First-principles data

Task: estimate the transition-state theory on optB88-vdW//r2SCAN+rVV10 result for tetrakis(tert-butoxo)hafnium adsorbed on a full inhibitor layer of 3-hexyne (bound by hexyne → C6H9* + ½ H2; 3.2 per nm²) on bare Ru(0001) slab (1.57 nm² cell) (remark: not checked against measurements; with estimated vibrations).
Answer: Arrhenius activation energy of molecular desorption at 250 °C 1.19 eV, log10(k_des/s⁻¹) for molecular desorption at 150 °C 6.6, log10(k_des/s⁻¹) for molecular desorption at 250 °C 9.4 and log10(k_des/s⁻¹) for molecular desorption at 350 °C 11.2

Task: estimate the GGA-PBEsol result for the band of the Si-Si stretch of SiH3 bonded to Si (mixed with the motion of the slab's own bonds; 2 modes per cell) at the reacting site after the step Si2H6(g) → SiH3* + SiH3* (at the two atoms of one dimer (bare Si and bare Si)) on otherwise H-covered Si(001)-2×1 (2.4 nm² cell) (remark: not checked against measurements; the product may have lower forms; rough, from few k-points).
Answer: IR band intensity per simulation cell (sum over both field directions parallel to the surface) 1.6 km/mol

Q: What does r²SCAN give for the Mo_Cu + B_i defect complex in copper in #225 (108-site supercell, 4.11 Å apart, sharing 1 host neighbour, B beside 6 Cu) (remark: not checked against measurements; the lone B has another site of nearly the same energy)?
A: The Eb (positive if bound) is 0.019 eV.

Q: What does B2GP-PLYP-D3(BJ)//ωB97X-D3(BJ) give for the gas-phase dissociative ionization e⁻ + PhOMe → C7H7O⁺ (SMILES [CH2]Oc1ccccc1) + H + 2 e⁻ (parent molecule: anisole) (remark: this method's mean absolute error is over its lab check's limit)?
A: The thermodynamic threshold (T = 0 K) is 10.91 eV.

Q: What does r2SCAN+rVV10 give for an antiparallel bilayer of GaS with its upper layer shifted 1/6 of the cell's long diagonal from AbbA AccA stacking (sites lettered from the bottom, anions in capitals, AbbA BaaB is at 1/3) (remark: not checked against measurements)?
A: The energy relative to AbbA BaaB stacking is 39.49 meV per unit cell and the perpendicular distance between facing atomic planes of neighbouring layers is 3.542 Å.

Task: estimate the r²SCAN result for H interstitial in amorphous InGaZnO₄ (168-atom sample no. 4, Fermi level at the conduction band minimum, against ½H2) (remark: a learned potential made the glass; not checked against measurements).
Answer: lowest defect formation energy over all sites, charge state +1 -1.22 eV and lowest formation energy over sites at charge -1, considering only hydride configurations at -1 0.84 eV

Task: estimate the rev-vdW-DF2 result for MoO₂Br₂* dissociation to MoO₂Br* + Br* on O/Mo(110) with 10.7 O atoms/nm² (1.12 nm² cell) (remark: this method missed its lab check on clean surfaces' barriers; the layer has a lower arrangement that the search missed; the barrier may be too high, as the path starts above the reactants' lowest state; the layer rearranges into a higher form than its reference, and a lower one may exist).
Answer: transition-state energy relative to the gas-phase reactant -2.28 eV and ΔEa,app (covered − clean), with gas-phase reference states 2.89 eV

Task: estimate the r2SCAN on HSE06 geometries result for B on Si's site in 4H-SiC in P63mc (4H polytype, charge 0, spin 1/2, on the hexagonal site of Si, about Cs symmetry, nucleus: Si with 4 C at 1.86 to 1.89 Å, 1.86 Å from the atom with the most spin, mean of 2 alike).
Answer: spin density integrated over the atom's Voronoi cell 0.004 electrons

Q: What does GGA-PBEsol give for the Si vacancy on Si-terminated B20 RhSi(110) (ideal cut, lowest-energy termination) (remark: the same calculation in r2SCAN missed its lab check on pure metals' adatoms)?
A: The migration barrier parallel to [001] is 1.78 eV and the diffusion activation energy Q = E_f + Em along [001], stoichiometric crystal at 300 °C is 2.45 eV.

Q: What does PBE0-D3(BJ)//ωB97X-D3(BJ) give for the gas-phase dissociative electron attachment e⁻ + TiCl(OH)3 → TiCl(OH)2 + OH⁻ (remark: not checked against measurements)?
A: The thermodynamic threshold (T = 0 K) is 2.75 eV.

Task: estimate the rev-vdW-DF2//r2SCAN+rVV10 result for the reaction O-[C4H12NSi]* + Ru(EtCp)(dmpd) → O-Ru(EtCp)* + [C4H12NSi]dmpd (Ru(EtCp)(dmpd) = (2,4-dimethylpentadienyl)(ethylcyclopentadienyl)ruthenium) at a full inhibitor layer of bis(dimethylamino)dimethylsilane (bound by SiMe2(NMe2)2 + H* → SiC4H12N* + C2H7N; 2.1 per nm²), less one molecule per cell, on amorphous SiO2 with 4.1 OH per nm² (1.45 nm² cell) (remark: not checked against measurements; from a constrained structure, not a true saddle; one patch of a glass that a learned potential made; the reference layer relaxed to a lower form; the slab has a lower form).
Answer: transition-state energy relative to the separated reactants 2.93 eV and transition-state energy relative to the adsorbed state 3.74 eV

Q: What does scalar-relativistic r2SCAN give for a two-atom system of uncharged Ag and Pt in free space (lowest electronic state found, relative to the separate atoms) (remark: not checked against measurements)?
A: The pair potential V(r) at r = 0.4 Å is 8145.6 eV, the pair potential V(r) at r = 0.45 Å is 5651.4 eV, the pair potential V(r) at r = 0.5 Å is 4039.5 eV, the pair potential V(r) at r = 0.6 Å is 2215.1 eV, the pair potential V(r) at r = 0.7 Å is 1270.7 eV and the pair potential V(r) at r = 0.8 Å is 742.2 eV.

Q: What does CCSD(T)//ωB97X-D3(BJ) give for the reaction SeO₂F(g) + e⁻ → SeOF(g) + O⁻(g) (remark: not checked against measurements)?
A: The thermodynamic threshold (T = 0 K) is 1.10 eV.

Task: estimate the HSE06 ΔSCF on r2SCAN geometries result for a Ga atom (with a share of the trapped electrons; neighbours O at 1.83, 1.88 and 1.95 Å; nearest metal Ga at 2.87 Å; 1.61 Å from the defect) at an O vacancy (charge 0; the missing O was bonded to 2 Ga and 1 Zn; nearest metals Ga at 1.6 Å, Ga at 1.7 Å, Zn at 1.8 Å, Ga at 3.7 Å and Zn at 3.9 Å) in amorphous In-Ga-Zn-O (In:Ga:Zn = 1:3:2) (remark: not checked against measurements; a learned potential made the glass).
Answer: Ga 2p core-level shift (CLS) from the mean Ga binding energy in the pristine film -0.43 eV

Task: estimate the r2SCAN-D4/SMD//B3LYP-D4 with 12 explicit outer waters result for the ligand exchange reaction [Co(H₂O)₆]²⁺ + C₇H₆N₂ → [Co(C₇H₆N₂)(H₂O)₅]²⁺ + H₂O in water (ligand, in any protonation state: benzimidazole) (remark: the same calculation in ωB97M-V/SMD missed its lab check; the method's mean absolute error on like measurements is 1.9 log units).
Answer: log10 K_assoc at T = 25 °C 3.6

Q: What does r2SCAN+rVV10 give for tetragonal (P4mm) PbTiO₃(001) sandwiched between short-circuited Pt(001) electrodes (21 cation planes thick, ending in TiO2, fcc Pt strained to fit the film, abrupt single-domain model, planes counted from the interface that the polarization points away from) (remark: not checked against measurements)?
A: The layer-resolved out-of-plane cation–anion polar shift (cation layer 1) is 0.28 Å, the layer-resolved out-of-plane cation–anion polar shift (cation layer 2) is 0.42 Å, the layer-resolved out-of-plane cation–anion polar shift (cation layer 3) is 0.33 Å, the layer-resolved out-of-plane cation–anion polar shift (cation layer 4) is 0.44 Å, the layer-resolved out-of-plane cation–anion polar shift (cation layer 5) is 0.33 Å and the layer-resolved out-of-plane cation–anion polar shift (cation layer 6) is 0.44 Å.

Task: estimate the binary-encounter-Bethe (BEB) theory on Hartree-Fock orbitals with an ωB97M-V threshold result for gaseous Ni(CO)3(NCMe) (name: (acetonitrile)tricarbonylnickel) (remark: not checked against measurements; its ionization threshold is unsure; Hartree-Fock's electronic state may differ from DFT's).
Answer: Maxwellian EII rate coefficient at kT_e = 2 eV 5.7e-16 m³/s, Maxwellian EII rate coefficient at kT_e = 3 eV 3.1e-15 m³/s, Maxwellian EII rate coefficient at kT_e = 5 eV 1.7e-14 m³/s and Maxwellian EII rate coefficient at kT_e = 10 eV 9.4e-14 m³/s

Task: estimate the HSE result for polar orthorhombic (Pca21) HfO2 with Sc on 3.12% of the cation sites and Ta on 3.12% of the cation sites (stress-free, one quasi-random Hf30ScTaO64 cell) (remark: not checked against measurements).
Answer: a 5.241 Å, unit-cell parameter b 5.028 Å and cell parameter c 5.057 Å

Q: What does r²SCAN give for cation-codoped polar orthorhombic ZrO₂ containing Al (12.5% of cation sites) and Nb (12.5% of cation sites) (stress-free, one quasi-random Zr24Al4Nb4O64 cell, single domain, axis 1 the long one and 3 along the polarization as counted from fluorite) (remark: not checked against measurements)?
A: The piezoelectric tensor element e33 is -2.09 C/m², the piezoelectric tensor element e31 is -3.91 C/m², the piezoelectric tensor element e32 is -2.61 C/m², the piezoelectric tensor element e15 is -0.65 C/m² and the piezoelectric tensor element e24 is 0.75 C/m².

Q: What does HSE06 ΔSCF on r2SCAN geometries give for B on Mg's site next to interstitial H in MgO in Fm-3m (charge +2, atom: Mg with 6 O at 1.99 to 2.18 Å and 1 B at 2.42 Å, 2.4 Å from the defect) (remark: such values missed their lab check, which had only other elements; the frozen core may make Mg's shifts 10 to 20% too large)?
A: The Mg 2p binding energy shift with respect to the pristine bulk is 1.06 eV.

Task: estimate the ωB97M-V//ωB97X-D3(BJ) result for gaseous RuH2F2 (name: difluorodihydridoruthenium) (remark: the singlet is spin-contaminated, so the true gap is probably about twice this).
Answer: triplet-to-singlet electronic energy change 0.39 eV

Q: What does GGA-PBEsol give for the Σ11 (332)[1-10] symmetric tilt grain boundary in L12 Al3Sc (remark: not checked against measurements; a lower structure may exist; may depend on the cell's size)?
A: The GB energy is 0.887 J m-2.

Q: What does GGA-PBEsol give for wurtzite Al₀.₇₅Sc₀.₂₅N with hafnium substituted on 6.25% of cation sites and a compensating cation-vacancy concentration of 2.08% of cation sites ((0001) film at -1% biaxial strain, one quasi-random Al32Sc12Hf3N48 cell) (remark: not checked against measurements)?
A: The static dielectric constant in the c-plane, strain-clamped is 9.92 and the εzz (static, z ∥ c) at constant strain is 15.40.

Task: estimate the GGA-PBEsol result for the complex formed by substitutional vanadium and a monovacancy in rhodium metal (in the lowest form on its migration path) (remark: a rival form or path lies close; this method missed its lab check).
Answer: algebraically smallest eigenvalue of Pij, the elastic dipole tensor (positive if the crystal expands) -10.7 eV, intermediate eigenvalue of the elastic dipole tensor (positive for lattice expansion) -10.7 eV and P1 (elastic dipole principal values ordered P1 ≥ P2 ≥ P3, positive for dilatation of the crystal) -10.0 eV

Task: estimate the r2SCAN on HSE06 geometries result for an interstitial iron atom in alpha-aluminum oxide (charge +3, spin 1/2, about Ci symmetry, nucleus: Fe with 6 O at 1.88 to 1.89 Å and 2 Al at 2.27 Å, part of the defect and with the most spin) (remark: transition-metal guests' couplings missed their lab check; the orbital term is left out, and may be large).
Answer: A_iso(⁵⁷Fe) -12.0 MHz and b(⁵⁷Fe) in A∥ = a + 2b 12.8 MHz

Task: estimate the LAK on r2SCAN geometries result for an In atom (bonded to 5 O at 2.06 to 2.22 Å) in amorphous indium gallium oxide with an atomic In:Ga ratio of 2:1 (defect-free, quenched sample 2) (remark: such values missed their lab check, which had only other elements; a learned potential made the glass).
Answer: ¹¹⁵In quadrupolar coupling constant C_Q 201 MHz

Task: estimate the HSE06 on r2SCAN geometries result for an O atom (bonded to 3 Ga; 3.17 Å from the defect) at an O vacancy (charge +2; the missing O was bonded to 3 Ga; nearest metals Ga at 1.7 Å, Ga at 2.0 Å, Ga at 2.0 Å, Ga at 3.0 Å and Ga at 3.5 Å) in Ga₂O₃ in the amorphous phase (remark: such values missed their lab check; a learned potential made the glass; includes a lasting rearrangement of the glass).
Answer: NQCC C_Q for ¹⁷O 5.04 MHz

Q: What does GGA-PBEsol give for NiAl in Pm-3m (in tension along [100], other stresses relaxed) (remark: not checked against measurements; in r2SCAN an instability sets in before the peak)?
A: The engineering tensile strain at peak stress is 57.5 %.

Task: estimate the r2SCAN+rVV10 with HSE06 band edges result for a carbon substitutional on sulfur in CdI2-type hafnium disulfide (in the growth that favours it most, with chemical potentials relative to the elements of 0 eV for C and -1.57 eV for S) (remark: not checked against measurements).
Answer: formation energy E_f of the defect with charge +2 for a Fermi level at the top of the valence band 2.55 eV, formation energy E_f of the defect with charge +1 for a Fermi level at the top of the valence band 3.12 eV, formation energy E_f of the defect with charge 0 for a Fermi level at the top of the valence band 3.91 eV, formation energy E_f of the defect with charge -1 for a Fermi level at the top of the valence band 4.58 eV, formation energy E_f of the defect with charge -2 for a Fermi level at the top of the valence band 5.30 eV and formation energy with the Fermi level at midgap 3.44 eV

Q: What does binary-encounter-Bethe (BEB) theory on Hartree-Fock orbitals with an ωB97M-V threshold give for gaseous AlH2(NEt2) (name: (diethylamido)dihydridoaluminium) (remark: not checked against measurements)?
A: The total electron-impact ionization cross section Q_ion(10 eV) is 0.293 Å², the total electron-impact ionization cross section Q_ion(12 eV) is 0.716 Å², the total electron-impact ionization cross section Q_ion(15 eV) is 2.24 Å², the total electron-impact ionization cross section Q_ion(20 eV) is 6.03 Å², the total electron-impact ionization cross section Q_ion(30 eV) is 11.5 Å² and the total electron-impact ionization cross section Q_ion(50 eV) is 15.8 Å².

Q: What does scalar-relativistic CCSD(T) give for a two-atom system of uncharged Mn and Ag in free space (lowest electronic state found, relative to the separate atoms) (remark: not checked against measurements)?
A: The pair potential V(r) at r = 0.3 Å is 7626.9 eV, the pair potential V(r) at r = 0.35 Å is 5127.8 eV, the pair potential V(r) at r = 0.4 Å is 3572.5 eV, the pair potential V(r) at r = 0.45 Å is 2566.3 eV, the pair potential V(r) at r = 0.5 Å is 1895.4 eV and the pair potential V(r) at r = 0.6 Å is 1027.7 eV.

Q: What does HSE06 on r2SCAN geometries give for the intrinsic I2 fault on the (0001) plane in cadmium sulphide in #186?
A: The electron potential-energy step across the fault, towards the cation face is -0.082 eV.